Formula  Symmetry  expt.  Functional  Electron band mass [m_e]
ilmenite-type lithium metaarsenate  -  -  DFT-r2SCAN  0.56
Si<sub>17</sub>N<sub>21</sub>  C2/m, No. 12  -  DFT-r2SCAN  1.78
GaIn2PS2  P3m1, trigonal  -  r2SCAN+rVV10  0.16
Tl<sub>4</sub>CaO<sub>3</sub>  R-3m, No. 166  -  DFT-r2SCAN  0.29
ReAlSi  C2/m, No. 12  -  r2SCAN+rVV10  0.46
pseudowollastonite-type BaGeO3  C2/c  -  DFT-r2SCAN  0.47
CsRbSn<sub>2</sub>Br<sub>6</sub>  Amm2, No. 38  -  r2SCAN+rVV10  0.18
sodium antimony disulfide  R-3m, No. 166  -  DFT-r2SCAN  0.29
ZnBeP<sub>2</sub>Se<sub>6</sub>  R3, No. 146  -  r2SCAN+rVV10  0.30
LiSbTeO<sub>6</sub>  R3, No. 146  -  DFT-r2SCAN  0.55
ZrICl  C2/m, No. 12  -  r2SCAN+rVV10  1.16
Ag<sub>2</sub>MgSe<sub>2</sub>  P-3m1, No. 164  -  DFT-r2SCAN  0.11
TlPb<sub>2</sub>Ta<sub>3</sub>O<sub>10</sub>  Pmm2, No. 25  -  DFT-r2SCAN  0.62
Mg<sub>2</sub>BiI  R-3m, No. 166  -  r2SCAN+rVV10  0.35
Na<sub>2</sub>AgSbS<sub>3</sub>  Cm, No. 8  -  DFT-r2SCAN  0.61
InTeI  P2<sub>1</sub>/c, No. 14  -  DFT-r2SCAN  0.62
RbBiO2  C2/c  -  DFT-r2SCAN  0.87
HP3-silicon disulfide  -  -  HSE06 with spin-orbit coupling where it matters  0.48
Ba<sub>2</sub>CdAs<sub>2</sub>  Cmc2<sub>1</sub>, No. 36  -  DFT-r2SCAN  0.19
CuPt-ordered InGaP2  R3m  InGaP2 (partially ordered, R3m): electron mass 0.08 m_e (film, from linear shift of interface free-electron to acceptor line in GaAs/InGaP2 heterostructure, magneto-photoluminescence)  DFT-r2SCAN  0.12
Ag<sub>3</sub>AuSe<sub>2</sub>  Cmme, No. 67  -  DFT-r2SCAN  0.22
TlI  Fm-3m  -  r2SCAN+rVV10  0.31
zinc-blende indium phosphide  -  electron mass 0.079 m_e (298 K, density-of-states)  DFT-r2SCAN  0.08
2H-LiNbS2  P63/mmc  -  DFT-r2SCAN  0.62
Mg<sub>3</sub>ScO<sub>3</sub>N  P4/nmm, No. 129  -  DFT-r2SCAN  0.25
silver iodide  Cmcm, No. 63  AgI (phase not stated): electron mass 0.53 m_e (weighted average over directions)  r2SCAN+rVV10  0.47
gallium arsenate  I-4, No. 82  -  DFT-r2SCAN  0.52
tin monosulfide  P2<sub>1</sub>/m, No. 11  SnS (orthorhombic, Pnma): electron mass 0.45 m_e (density-of-states)  DFT-r2SCAN  0.19
beta-sodium gallate  -  -  DFT-r2SCAN  0.38
silver hydrosulfide  R3m, No. 160  -  r2SCAN+rVV10  0.19
InGaS<sub>2</sub>  P6<sub>3</sub>mc, No. 186  -  r2SCAN+rVV10  0.21
Li<sub>4</sub>AgCl<sub>5</sub>  I4/mmm, No. 139  -  r2SCAN+rVV10  0.58